Computed values

crystal	space group	functional	remark	energy of mixing from GeTe2 and TiTe2 in the Pbcn structure [meV/atom]
TiGeTe4	P2_12_12	N12	doubtful: the cell and its end members may not have kept one structure	17.82